## reaction Hacac* → acac* + H* on Ni/Si-terminated NiSi(111), Hacac: acetylacetone (enol), acac: acetylacetonate
RPBE//rev-vdW-DF2 results
remark: not checked against measurements
ΔrE for separately adsorbed species: -1.26 eV

## amorphous SiO₂ with 4.1×10¹⁴ OH/cm², reaction [C2H3O2]* + Ru(dmpd)2 → dmpd* + [C2H3O2]Ru(dmpd) (Ru(dmpd)2 = bis(2,4-dimethylpentadienyl)ruthenium) at a full inhibitor layer of acetic acid (bound by AcOH + OH* → C2H3O2* + H2O; 3.4 per nm²), 1.45 nm² cell
rev-vdW-DF2//r2SCAN+rVV10 results
remark: not checked against measurements; one patch of a glass that a learned potential made; the by-product is still bonded; the slab has a lower form
reaction energy from separated reactants to an intermediate with the byproduct still bound: 0.19 eV

## Br in place of one Si atom in the top plane of the Si-terminated hexagonal MoSi2(10-11) surface, Br relaxes off the site
rev-vdW-DF2 results
height h of Br above the top atoms of the bare surface: 1.17 angstrom
Br displacement from the ideal lattice site: 2.16 angstrom
d_min(Br–Si): 2.42 angstrom
d_min(Br–Mo): 2.72 angstrom
net charge on bromine (Bader partitioning): -0.53 e
maximum displacement of the host atoms: 0.20 angstrom

## Ti(CH3)Cp adsorbed on Si-terminated C49-TiSi2(021) (axes a < c < b)
r2SCAN+rVV10//rev-vdW-DF2 results
remark: the same calculation in rev-vdW-DF2 missed its lab check
formation energy, ΔE_form, using solid Ti, CH₄ gas and H₂ gas as references: 4.30 eV

## substitutional N at the O site in a-InGaZnO with In:Ga:Zn = 1:4:1
DFT-HSE06 results
remark: a learned potential made the glass; not checked against measurements, and a related check on crystals missed
site-to-site standard deviation of the oxygen vacancy filling energy (from ½N₂, charge 0 → -1, EF at the conduction band minimum): 0.54 eV
site-to-site standard deviation of the oxygen vacancy filling energy (from ½N₂, charge +2 → -1, EF at the conduction band minimum): 0.74 eV

## o-phase Hf₀.₅Zr₀.₅O₂ with W(001) top and bottom electrodes and 6.0 added O per nm², O atom (bonded to 1 W at 1.85 Å and 1 Hf at 1.95 Å with an angle of 127°; 2.7 Å from the defect's centre; 1.5 Å into the orthorhombic Hf0.5Zr0.5O2 from the electrode's outer plane that the polarization points away from) at F on O's site (1.9 Å into the orthorhombic Hf0.5Zr0.5O2 from the electrode's outer plane that the polarization points away from) in a stack
PBEsol ΔSCF on r2SCAN geometries results
remark: atoms' shifts narrowly missed their lab check; one small model of the interface; the stack has a lower, rebuilt form; the shift's zero is unsure by a few tenths of an eV
core-level O 1s binding-energy shift (relative to the mean line 3 to 5.5 Å from the metal in the orthorhombic Hf0.5Zr0.5O2 without the defect): -0.37 eV
initial-state part of the O 1s shift (relative to the mean line 3 to 5.5 Å from the metal in the orthorhombic Hf0.5Zr0.5O2 without the defect): 0.20 eV
final-state (screening) part of the O 1s shift (relative to the mean line 3 to 5.5 Å from the metal in the orthorhombic Hf0.5Zr0.5O2 without the defect): -0.57 eV

## single Al adatom on 4H-SiC(0001), with one H on each top Si atom, unreacted with the surface
HSE06+D3(BJ)//r2SCAN+rVV10 results
remark: the same calculation in r2SCAN+rVV10 missed its lab check
energy released on adsorbing a free atom from vacuum (positive if exothermic): 0.55 eV

## amorphous HfO2 with 6.7 OH per nm², reaction O-H* + Hf(NMe2)4 → O-Hf(NMe2)3* + HNMe2 (Hf(NMe2)4 = tetrakis(dimethylamido)hafnium) at a full inhibitor layer of pyrrole (bound by pyrrole + OH* → C4H4N* + H2O; 3.3 per nm²), less one molecule per cell,, 1.19 nm² cell, gas at 10 Pa
transition-state theory on HSE06-D3(BJ)//r2SCAN+rVV10 results
remark: not checked against measurements; one patch of a glass that a learned potential made; with estimated vibrations
Ea,des of the gaseous product at 250 °C (Arrhenius): 1.15 eV
base-10 logarithm of the product desorption rate constant in s⁻¹ at 250 °C: 8.1

## gas-phase reaction SiMe3(CH2tBu) → SiMe3 + CH2tBu
a collision-limit estimate on CCSD(T)//PBE0-D3(BJ) results
remark: not checked against measurements
upper bound on log10(k∞/s⁻¹) at 200 °C: -20.2
upper bound on log10(k∞/s⁻¹) at 300 °C: -13.1
upper bound on log10(k∞/s⁻¹) at 400 °C: -8.2

## wurtzite-type Al₀.₆₇Sc₀.₃₃N substituted with zinc on 18.8% of the cation sites and compensating nitrogen vacancies on 6.25% of the nitrogen sites, stress-free, one quasi-random Al23Sc16Zn9N45 cell, single domain
DFT (LDA) results
remark: not checked against measurements
stiffness coefficient C11: 249 GPa
stiffness coefficient C12: 143 GPa
stiffness coefficient C13: 119 GPa
stiffness coefficient C33: 148 GPa
stiffness coefficient C44: 82 GPa

## aqueous conversion of [NbO(C6H5O2)(OH)2(H2O)] (distorted octahedral, singlet, ligand bound by 1 phenolic O and 1 phenolic OH, protonated at coordinated phenolic O) to [Nb(C6H4O2)(OH)3(H2O)] (octahedral, singlet, ligand bound by 2 phenolic O), balanced by liquid water; ligand, in any protonation state: catecholate
r2SCAN-D4/SMD//B3LYP-D4 with no outer waters results
remark: not checked against measurements
ΔG° at 25 °C: -19.5 kJ mol⁻¹

## gas-phase formation of ScHBr₂ and AlH₂Br from ScBr₃ and AlH₃ via ligand exchange
PW6B95-D3(BJ)//ωB97X-D3(BJ) results
remark: not checked against measurements
ΔH of reaction at 298 K: 61.9 kJ mol⁻¹

## c-[C(CHCH₂)CHCHCHCH]* + O* → c-[C(CHCH)CHCHCHCH]* + OH* on Ir(111)
r2SCAN+rVV10//rev-vdW-DF2 results
remark: the same calculation in rev-vdW-DF2 missed its lab check
activation barrier from reactants adsorbed at infinite separation: 1.65 eV

## O at the asymmetric 33.6° grain boundary (-2 -13 5)/(-3 -3 2) (Σ33) in bcc Mo, lowest arrangement found, 1.43 solute atoms per nm²
DFT-PBEsol results
remark: not checked against measurements
E_seg relative to the most stable site in bulk Mo, averaged per solute atom (negative if bound): -2.61 eV

## amorphous indium gallium zinc oxide with an atomic ratio of In:Ga:Zn = 3:1:2, O atom (bonded to 3 In; 3.34 Å from the defect) at an O vacancy holding two H (charge +2; as one H on metal and a hydroxyl; the missing O was bonded to 2 In, 1 Ga and 1 Zn; nearest metals In at 2.0 Å, In at 2.2 Å, Ga at 2.2 Å, Zn at 2.9 Å and Ga at 3.4 Å)
DFT-r2SCAN results
remark: not checked against measurements; a learned potential made the glass; without the cell's charged background, about 0.2 eV higher per unit of positive charge; with the core hole its sign may differ
initial-state O 1s binding energy relative to the average for oxygen in the defect-free film: -0.43 eV
initial-state ΔBE(O 1s) vs. the same atom without the defect: 0.28 eV

## initially clean diamond(100)-(2×1) with symmetric dimers after adsorption of 11.9 H atoms per nm², 1.01 nm² cell
r2SCAN+rVV10 results
remark: r2SCAN+rVV10's magnetism here may be an artefact; this method missed its lab check on level shifts
valence band maximum of the slab relative to vacuum: -4.71 eV
conduction band edge position of the slab vs. vacuum: -2.22 eV

## an O vacancy with added N near the interface of amorphous SiO2 on amorphous InGaZnO4, 3.3 Å into the amorphous InGaZnO4 from interface 1
HISS results
remark: one site in one model; a metastable level in HSE06; includes a wider rearrangement of the stack; its depth differs with its charge; the same calculation in HSE06 missed its lab check
+2/+1 trap level above the valence band edge of amorphous InGaZnO₄: 1.63 eV

## amorphous Ta₂O₅ with 4.7×10¹⁴ OH/cm², reaction C4H12NOSi* + H2 → C4H13NOSi + H* at a full inhibitor layer of bis(dimethylamino)dimethylsilane (bound by SiMe2(NMe2)2 + H* → SiC4H12N* + C2H7N; 3.1 per nm²), 1.27 nm² cell, gas at 10 Pa
transition-state theory on HSE06-D3(BJ)//r2SCAN+rVV10 results
remark: r2SCAN+rVV10 missed its lab check on layers' densities and losses; an unconfirmed saddle; one patch of a glass that a learned potential made; the slab has a lower form; with estimated vibrations
Arrhenius parameter Ea for the rate constant from the adsorbed state at 250 °C: 1.58 eV
log10 of the rate constant from the adsorbed state in s⁻¹ at 250 °C: -5.0
log10 of the backward rate constant (s⁻¹) at 250 °C: 11.8
log10 of the reaction probability per surface collision at 250 °C: -18.0

## clean β-Si₃N₄(0001) surface, band of the symmetric C-H stretch of CH3 bonded to C (3 modes per cell) at the reacting site after the step Hf(NEtMe)4 → Hf(NEtMe)3* + NEtMe*, 1.5 nm² cell
r2SCAN+rVV10 results
remark: not checked against measurements; the product may have lower forms
infrared intensity per cell for polarization perpendicular to the surface: 39 km/mol

## aqueous cleavage of the Si-C bond of Si(OH)3-CH2OH (a cluster model of a low-k film, as made or after a plasma) by water, 3 further explicit waters, in pure water, associative path
LC-ωPBE-D3(BJ)/SMD//B3LYP-D4 results
remark: this method missed its lab check
Gibbs free energy of the reactant complex relative to the separated reactants at 25 °C: 14.4 kJ mol⁻¹
Gibbs energy of the addition intermediate at 25 °C measured from the isolated reactants: 85.2 kJ mol⁻¹
Gibbs free energy of TS2 (Si–C bond cleavage with H transfer) relative to the separated reactants at 25 °C: 182.6 kJ mol⁻¹
free energy of the product complex with respect to the isolated reactants at 25 °C: -98.8 kJ mol⁻¹

## glassy InGaZnO₄, Zn atom (bonded to 5 O; to 6 O without the defect; 2.57 Å from the defect) at an O vacancy holding two H (charge +2; as one H on metal and a hydroxyl; the missing O was bonded to 1 In, 1 Ga and 1 Zn; nearest metals Ga at 1.8 Å, In at 2.4 Å, Zn at 2.5 Å, Zn at 3.0 Å and Ga at 3.6 Å)
DFT-r2SCAN results
remark: such values missed their lab check; a learned potential made the glass
⁶⁷Zn quadrupolar coupling constant C_Q: -23.6 MHz
quadrupolar asymmetry parameter ηQ: 0.43

## CO on the bare tantalum (110) surface, coverage 0.81 per nm², intact
vdW-DF2 results
remark: the same calculation in r2SCAN+rVV10 missed its lab check
adsorption energy E_ads (negative = exothermic): -2.09 eV

## CH3CH2CH3 adsorbed on Si-terminated tetragonal WSi2(112)
optB88-vdW//rev-vdW-DF2 results
remark: the same calculation in rev-vdW-DF2 missed its lab check
E_ads (negative if bound): -0.40 eV
formation energy relative to CH₄(g) and H₂(g): 0.94 eV

## Σ13 (111) twist grain boundary in fcc Cu
r2SCAN + Landauer transport results
remark: this method missed its lab check
area-specific resistance: 0.115 fΩ m²
mean electron reflection probability: 11.4 %
Landauer G/A: 0.9890 ×10¹⁵ S/m²